Computed values

Formula & Symmetry & System & Functional & Remark & Result \\
\hline
delta-GaSe & No. 186 & Ga-site Zn & derived from HSE06 and from a hydrogen-like model (on r2SCAN+rVV10's band mass) & - & distance of the dopant's acceptor level from the nearer band edge 0.06 eV \\
Lu$_2$RhHg & No. 123 & - & DFT-r2SCAN & - & bulk modulus 99 GPa \\
WMo$_3$Se$_8$ & No. 187 & W-site Ta & a hydrogen-like model (on r2SCAN+rVV10's band mass) & a hydrogen-like estimate & defect's acceptor level, above the valence-band top 0.09 eV; defect's deepest level, from the nearer band edge 0.09 eV \\
KZnScS$_3$ & No. 63 & - & DFT-r2SCAN & - & bulk modulus 35 GPa \\
Cu$_2$HgSiTe$_3$Se & No. 8 & - & r2SCAN+rVV10 & - & shear modulus 24 GPa; Young's modulus 63 GPa \\
stannite CuZn2GaSe4 & I-42m & - & the study of doping limits (r2SCAN, against HSE06's band edges) & - & n-type doping limit below the conduction-band bottom 0.537 eV; p-type doping limit above the valence-band top 0.26 eV \\
Cu13Si2 & Cmcm & (010) surface, slab: large & DFT-r2SCAN & - & adsorption energy of H2O by r2SCAN -0.39 eV; adsorption energy of NH3 by r2SCAN -0.77 eV; adsorption energy of H2O less that of NH3 by r2SCAN 0.384 eV \\
Al$_2$SiS & No. 122 & - & DFT-r2SCAN & - & shear modulus 39 GPa; Young's modulus 99 GPa \\
Ta2Nb2C3 & C2/m & - & DFT-r2SCAN & - & energy of formation -0.7 eV per atom \\
CsNa2PS4 & I-42m & - & DFT-r2SCAN & - & binding energy of a hydrogen-like donor 367.6 meV; orbital radius of a hydrogen-like donor 3.4 Å; static permittivity that screens a point charge 6.5 \\
Mg4OF6 & P42/nmc & - & DFT-r2SCAN & - & volume 10 Å³ per atom \\
(001) TmOs$_2$Si$_2$ surface & No. 139 & - & RPA, on RPBE's structures & - & adsorption energy of CO in the RPA -0.51 eV \\
NpNiGa5 & P4/mmm & - & DFT-r2SCAN & - & net moment 0.0 μB per atom \\
Cu3Ti-type Cu$_3$Sn & - & - & DFT-PBEsol & - & net moment 0.0 μB per atom \\
Pt$_2$Cu & No. 12 & - & DFT-r2SCAN & - & density 17.69 g/cm³; energy above competing phases 14 meV/atom; cohesive energy 5.23 eV/atom; states at Fermi level 0.72 per eV per atom \\
beta-Ga$_2$O$_3$ & No. 12 & - & HSE06 with spin-orbit coupling where it matters, at 300 K & - & density-of-states mass of the electrons in HSE06 0.27 mₑ \\